Computed values

Calculations on monoclinic EuTi(PO4)2 in C2 with r²SCAN yield a Eu magnetic moment of 6.54 μB and a Ti magnetic moment of 0.23 μB. With HSE, we obtain for orthorhombic AuSb2As in Pmm2 a calculated band gap of 0.00 eV. Calculations on K3Ho3ZrS8 in R-3m with r2SCAN+rVV10 yield a heat of formation of -2.13 eV/atom. With r²SCAN, we obtain for Ac2Pt3GaSi4 in P-4m2 an average interband ε₂ between 800 and 2500 nm of 28. With r2SCAN+U, we obtain for monoclinic KCrV2O7 in P2/c an occupation n_3p per K atom of 6.0, a normalized first moment of the occupied K 3p projected density of states about the VBM of -11.96 eV, an occupation n_3d per Cr atom of 4.0, a normalized first moment of the occupied Cr 3d projected density of states about the VBM of -2.19 eV, an occupation n_3d per V atom of 2.9 and a normalized first moment of the occupied V 3d projected density of states about the VBM of -4.06 eV. Calculations on monoclinic Na2ZrMo3O12 in C2/c with r²SCAN yield a single-crystal elastic constant C44 of 39.2 GPa, a single-crystal elastic constant C55 of 28.7 GPa, a single-crystal elastic constant C66 of 25.2 GPa, a single-crystal elastic constant C15 of -7.4 GPa, a single-crystal elastic constant C25 of -8.7 GPa and a single-crystal elastic constant C35 of -6.4 GPa. Calculations on Ti2WPd in P4/mmm with r²SCAN yield a resistivity–mean free path product along the worst axis of 13.0 ×10⁻¹⁶ Ω m². With r²SCAN, we obtain for orthorhombic Ca2Ni2Au in Immm an imaginary part of the dielectric constant due to interband transitions at 0.5 eV of 65, an imaginary part of the dielectric constant due to interband transitions at 0.75 eV of 35, an imaginary part of the dielectric constant due to interband transitions at 1 eV of 23, an imaginary part of the dielectric constant due to interband transitions at 1.25 eV of 25, an imaginary part of the dielectric constant due to interband transitions at 1.5 eV of 17 and an imaginary part of the dielectric constant due to interband transitions at 2 eV of 15.